DFT results

compound	symmetry	functional	bulk elastic modulus [GPa]
calcium palladium fluoride Ca<sub>2</sub>PdF<sub>6</sub>	P4<sub>2</sub>/mnm, No. 136	DFT (r2SCAN)	76
L12 ScPt3	Pm-3m	DFT (r2SCAN)	219
scandium hafnium rhodium silicide Sc<sub>2</sub>HfRh<sub>3</sub>Si<sub>3</sub>	Amm2, No. 38	DFT (r2SCAN)	177
nickel vanadium oxide Ni<sub>2</sub>V<sub>2</sub>O<sub>7</sub>	P2<sub>1</sub>/c, No. 14	r2SCAN+U	116
ordered Sr<sub>0.5</sub>Ca<sub>1.5</sub>CuO<sub>3</sub>	Cm, No. 8	DFT (r2SCAN)	120
Pt-In-Sn compound Pt<sub>12</sub>In<sub>3</sub>Sn	P4/mmm, No. 123	DFT (r2SCAN)	220
BaAg<sub>2</sub>SnSe<sub>3</sub>S	P1, No. 1	r2SCAN+rVV10	38
strontium magnesium copper arsenide Sr<sub>3</sub>Mg<sub>2</sub>Cu<sub>2</sub>As<sub>4</sub>	P-3m1, No. 164	DFT (r2SCAN)	58
bismuth magnesium scandium oxide BiMgSc<sub>2</sub>O<sub>6</sub>	R3, No. 146	DFT (r2SCAN)	151
Co-Ir compound CoIr<sub>2</sub>	P-3m1, No. 164	DFT (r2SCAN)	312
NaNiIO6	P312	DFT (r2SCAN)	70
Ca-Y-Ga compound CaYGa<sub>3</sub>	Cmcm, No. 63	DFT (r2SCAN)	59